Compound, Space group, Method, Intralayer electron effective mass [m_0], Electron DOS mass mde [m_0], Nc at room temperature [per cm³], Splitting between the lowest and second-lowest conduction bands [eV], Effective mass (holes) [m_0], Effective mass of holes within the layers [m_0]
InAlS3, Cmc21, r²SCAN+rVV10, 0.53, 0.95, 2.3e+19, 0.60, 1.2, 1.9